Computed values

gaseous Co(EtCp)Cl | ωB97X-D3(BJ) | total dipole moment: 3.80 D
gaseous SiHCl2OCH2CH3 | ωB97X-D3(BJ) | total dipole moment: 1.67 D
gaseous AgC5ClF6N2, the monomer of Ag3(C5ClF6N2)3 (C5ClF6N2 has SMILES FC(F)(F)c1n[n-]c(C(F)(F)F)c1Cl), from the crystal with space group Pbca, 8 formula units per primitive cell, an ordered model of a disordered crystal | rev-vdW-DF2 | permanent dipole moment: 7.89 D
gaseous Nb(N(CH3)2)4I | ωB97X-D3(BJ) | total dipole moment: 5.27 D
gaseous Si(OCH3)2(OH)2 | ωB97X-D3(BJ) | total dipole moment: 0.19 D
gaseous FeCpEt(CO)2, name: dicarbonyl(cyclopentadienyl)(ethyl)iron | ωB97M-V without VV10//ωB97X-D3(BJ) | permanent dipole moment: 2.39 D
gaseous MoCl5(thf), name: pentachloro(tetrahydrofuran)molybdenum | ωB97M-V without VV10//ωB97X-D3(BJ) | permanent dipole moment: 6.17 D
gaseous PtCpCl3 | ωB97X-D3(BJ) | total dipole moment: 9.60 D
gaseous Mo(CO)5(thf), name: pentacarbonyl(tetrahydrofuran)molybdenum | ωB97M-V without VV10//ωB97X-D3(BJ) | permanent dipole moment: 7.25 D
gaseous RhF3 | ωB97X-D3(BJ) | total dipole moment: 2.52 D
gaseous Rh(CH2CHCH2)2(CH3CH2O) | ωB97X-D3(BJ) | total dipole moment: 3.45 D
gaseous CaC18H40N6, the monomer of Ca2(iPr-guan)4, from the crystal with space group P-1, 2 formula units per primitive cell, hypothetical packing copied from the Sr analogue | rev-vdW-DF2 | permanent dipole moment: 0.19 D
gaseous Sn(CH3CH(CH3)O)Cl | ωB97X-D3(BJ) | total dipole moment: 1.73 D
gaseous Hf(GeH2I)I3 | ωB97X-D3(BJ) | total dipole moment: 2.48 D
gaseous Ir(cod)Cp, cod: 1,5-cyclooctadiene | ωB97X-D3(BJ) | total dipole moment: 0.89 D
gaseous RhH(SH)Cl(CO) | ωB97X-D3(BJ) | total dipole moment: 2.96 D
gaseous SbH(NEtMe)2, name: bis(ethylmethylamido)hydridoantimony | ωB97M-V without VV10//ωB97X-D3(BJ) | permanent dipole moment: 0.84 D
gaseous Mn(CH3S)Cp | ωB97X-D3(BJ) | total dipole moment: 2.47 D
gaseous Hf(NH2)2Cl2 | ωB97X-D3(BJ) | total dipole moment: 3.26 D
gaseous GeH3NHN(CH3)2 | ωB97X-D3(BJ) | total dipole moment: 1.40 D
gaseous RhH(PH2)Cl3 | ωB97X-D3(BJ) (remark: a ground state's spin is unsure; a species has a lower, rearranged form) | total dipole moment: 4.19 D
gaseous C10H16N2S4Te (SMILES S=C(S[Te]SC(=S)N1CCCC1)N1CCCC1), from the crystal, s.g. P21/c, 4 f.u./primitive cell | rev-vdW-DF2 | permanent dipole moment: 3.87 D | mean Te-S bond length: 2.562 Å
gaseous Ta(C5H15N2Si)2Cl3 (C5H15N2Si has SMILES CN(C)[N-][Si](C)(C)C), from the crystal, s.g. P21/c, 8 f.u./primitive cell | rev-vdW-DF2 | permanent dipole moment: 4.83 D | mean Ta-Cl bond length: 2.425 Å | mean Ta-N bond length: 2.109 Å
gaseous LaCl2(NHtBu), name: (tert-butylamido)dichlorolanthanum | ωB97M-V without VV10//ωB97X-D3(BJ) | permanent dipole moment: 4.44 D
gaseous Ca(C5Me5)2(thf)2, from the crystal with space group C2/c, 4 formula units per primitive cell, hypothetical packing copied from the Sr analogue | rev-vdW-DF2 | permanent dipole moment: 7.25 D | mean Ca-O bond length: 2.494 Å | mean Ca-C bond length: 2.704 Å
gaseous Be2Cl4, the dimer of BeCl2, from the crystal with space group I41/acd, 16 formula units per primitive cell | rev-vdW-DF2 | permanent dipole moment: 0.00 D | harmonic frequency of the softest vibrational mode: 34 1/cm
gaseous W((CH3)3CN)2(N(CH3)2)Cl | ωB97X-D3(BJ) | total dipole moment: 3.60 D
gaseous RhClI2 | ωB97X-D3(BJ) (remark: a ground state's spin is unsure) | total dipole moment: 2.08 D
gaseous Sn(SiClF2)Cl | ωB97X-D3(BJ) | total dipole moment: 3.46 D
gaseous In(OOH)Cl2 | ωB97X-D3(BJ) | total dipole moment: 1.37 D
gaseous Ti(N(CH3)2)2(C2H5)Cl | ωB97X-D3(BJ) | total dipole moment: 3.54 D
gaseous RhH(C2H4)Cp(SH) | ωB97X-D3(BJ) | total dipole moment: 4.09 D